Computed values

formula & space group & case & functional & remark & result \\
\hline
one Pd atom on suspended single-layer 1H-MoS$_{2}$ with a pair of neighbouring V_S in the upper face & - & - & rev-vdW-DF2 on r²SCAN+rVV10 geometries & the same calculation in r2SCAN+rVV10 missed its lab check & binding energy (at its deepest site, against the free atom, positive if bound) 4.15 eV; energy relative to the free atom (at the transition state for passing through) 0.39 eV; energy relative to an adatom on the pristine sheet (at its deepest site) -1.81 eV; energy relative to an adatom on the pristine sheet (at the transition state for passing through) 2.74 eV \\
1T-PtS$_{2}$ monolayer, free-standing, with adjacent upper-face and lower-face S vacancies at minimum separation and one Cr atom & - & - & r²SCAN+rVV10 & this method missed its lab check; the empty opening is metastable; a lower state that displaces an atom of the sheet isn't counted & binding energy (at its deepest site, against the free atom, positive if bound) 3.65 eV; energy relative to bulk Cr (at its deepest site) 0.10 eV; energy relative to an adatom on the pristine sheet (at its deepest site) -1.74 eV \\
Fe single atom on defective free-standing 1H-WS$_{2}$ monolayer with a four-atom vacancy (1 W + 3 neighbouring S) cut from the upper side & - & - & HSE06+rVV10 on r²SCAN+rVV10 geometries & the same calculation in r2SCAN+rVV10 missed its lab check & binding energy (at its deepest site, against the free atom, positive if bound) 4.53 eV; energy relative to an adatom on the pristine sheet (at its deepest site) -3.91 eV \\
one V atom on a free-standing graphene membrane with an O-substituted one-ring nanopore (6 C atoms missing, 6 rim atoms replaced by O) & - & - & r²SCAN+rVV10 & this method missed its lab check & binding energy (at its deepest site, against the free atom, positive if bound) 3.05 eV; energy relative to bulk V (at its deepest site) 1.86 eV; energy relative to an adatom on the pristine sheet (at its deepest site) -1.97 eV \\
Cu & Fm-3m & B-C pair (interstitial B and interstitial C), 108-site supercell, 4.35 Å apart, sharing no host neighbours, B beside 6 Cu, C beside 6 Cu & PBEsol on rescaled r²SCAN geometries & not checked against measurements; the lone B has another site of nearly the same energy & binding energy (positive if they attract) 0.053 eV \\
Ir & Fm-3m & Al-O pair (Al on Ir's site and O off-centre on a vacant Ir site), 108-site supercell, 2.89 Å apart, on lattice sites 2.72 Å apart, sharing 1 host neighbour, O beside 3 Ir & PBEsol on rescaled r²SCAN geometries & the same calculation in r2SCAN missed its lab check on indium's pairs in Cu and Ag; may include binding to the vacancy beside O & binding energy (positive if they attract) 0.122 eV \\
1T-TiS$_{2}$ monolayer, free-standing, with adjacent upper-face and lower-face S vacancies at minimum separation and one Ti atom & - & - & RPBE on r²SCAN+rVV10 geometries & the same calculation in r2SCAN+rVV10 missed its lab check; includes a lasting relaxation of the sheet; the empty opening is metastable & binding energy (at its deepest site, against the free atom, positive if bound) 4.98 eV; energy relative to the free atom (at the transition state for passing through) -4.07 eV; energy relative to an adatom on the pristine sheet (at its deepest site) 0.35 eV; energy relative to an adatom on the pristine sheet (at the transition state for passing through) 1.25 eV \\
1T-HfS$_{2}$ monolayer, free-standing, with adjacent upper-face and lower-face S vacancies at minimum separation and one W atom & - & - & rev-vdW-DF2 on r²SCAN+rVV10 geometries & the same calculation in r2SCAN+rVV10 missed its lab check & binding energy (at its deepest site, against the free atom, positive if bound) 5.71 eV; energy relative to the free atom (at the transition state for passing through) -4.32 eV; energy relative to an adatom on the pristine sheet (at its deepest site) -0.54 eV; energy relative to an adatom on the pristine sheet (at the transition state for passing through) 0.85 eV \\